{"compound": "oxygen-doped wurtzite Al0.75Sc0.25N (6.25% of the anion sites) with 2.08% compensating cation vacancies", "system": "ε = +3% (biaxial), (0001) film, Al35Sc12N45O3 SQS supercell, collective wurtzite-to-wurtzite inversion via the layered-hexagonal geometry", "method": "r2SCAN", "½ΔP on switching, c-axis component [μC/cm2]": 95.5}